Calculated properties

1. InSb2Te [R-3m], wavelength: 532, thickness: 10: GGA-PBE least plasma energy over polarisations 8.04 eV, width of the clear window above the lowest plasmon 0.00 eV, reflectance at 532 nm 91 %, plasmonic quality −ε1/ε2 at 532 nm 4.21, lightness L* 97, redness a* 1
2. Ca3Cl6P2Sr3 [I2_13]: r2SCAN meta-GGA net moment 0.00 μB/atom